Computed values

With LAK on r2SCAN geometries, we obtain for an H atom (neighbours Ga at 1.57 Å (which has 4 O); nearest O at 2.39 and 2.56 Å) at interstitial H (charge -1; as H on metal; nearest metals Ga at 1.6 Å, In at 2.5 Å, In at 2.8 Å, In at 3.1 Å and Ga at 3.2 Å) in amorphous InGaZnO4 (remark: such values missed their lab check, which had only other elements; a learned potential made the glass; usually not the lowest form at this charge) a quadrupole coupling C_Q of ²H of 0.074 MHz and a field-gradient asymmetry η of 0.01.